{"formula": "Tl₂ReTcS₄", "sg": "P1", "case": "temperature: 300", "xc": "self-consistent phonons (a learned potential corrected by r2SCAN+rVV10, on DFT's structure as the potential relaxed it when warm)", "lowest static frequency in the superlattice at 300 K by SCPH in a potential corrected to r2SCAN [cm⁻¹]": 14, "static frequency of the softest mode that doubles the cell at 300 K by SCPH in a potential corrected to r2SCAN [cm⁻¹]": 14, "static frequency of the lowest optical mode at Γ at 300 K by SCPH in a potential corrected to r2SCAN [cm⁻¹]": 21, "static frequency of the lowest optical mode at Γ, if it's polar, at 300 K by SCPH in a potential corrected to r2SCAN [cm⁻¹]": 21, "anharmonicity σ at 300 K by SCPH in a potential corrected to r2SCAN+rVV10": 0.18, "volume at 300 K by SCPH in a potential corrected to r2SCAN [Å³ per atom]": 23.69}